amorphous oxide with a metal composition of In:Ga:Zn = 1:2:1, O atom (bonded to 1 In and 2 Ga; to 2 In and 2 Ga without the defect; 3.60 Å from the defect) at interstitial H (charge +1; as a hydroxyl; nearest metals Ga at 2.4 Å, Ga at 2.5 Å, Zn at 2.9 Å, In at 3.1 Å and Ga at 3.2 Å)
functional: DFT (r2SCAN)
remark: not checked against measurements; a learned potential made the glass; without the cell's charged background, about 0.2 eV higher per unit of positive charge; with the core hole its sign may differ
initial-state chemical shift of the O 1s binding energy from its mean in the defect-free film: 0.11 eV
change in the atom's initial-state O 1s binding energy on introducing the defect: 0.09 eV

reaction Rh(EtCp)(chd)* → Rh(chd)* + (EtCp)* on Rh(211) precovered with 7.9 O per nm², 1.78 nm² cell, chd: 1,3-cyclohexadiene
functional: harmonic transition-state theory on rev-vdW-DF2
remark: this method missed its lab check on clean surfaces' barriers; a lower path may have been missed; may be too fast, as any rise to the separated fragments isn't counted
common logarithm of the reaction probability per surface collision from the gas phase at 300 °C, layer blocking not included: -0.3

reaction Mo(N(CH3)2)4(g) + 24/13 SiH4(g) → Mo(s) + 24/13 SiH3N(CH3)2(g) + 24/13 HN(CH3)2(g) + 4/13 C2H6(g) + 2/13 N2(g)
functional: ωB97M(2) with measured sublimation enthalpies
remark: the same calculation in ωB97M-V missed its lab check
enthalpy of reaction at 298 K: -2.81 eV

non-crystalline In-Zn oxide of metal composition In:Zn = 1:3, Zn atom (bonded to 4 O; 3.10 Å from the defect) at two interstitial H from a split H2 (charge 0; as one H on metal and a hydroxyl; the metals nearest to either H are Zn at 1.6 Å, Zn at 1.7 Å, Zn at 2.5 Å, Zn at 2.5 Å and In at 2.7 Å)
functional: DFT (r2SCAN)
remark: not checked against measurements; a learned potential made the glass; includes a lasting rearrangement of the glass; with the core hole its sign may differ
initial-state chemical shift of the Zn 1s binding energy from its mean in the defect-free film: 0.16 eV
change in the atom's initial-state Zn 1s binding energy on introducing the defect: -0.19 eV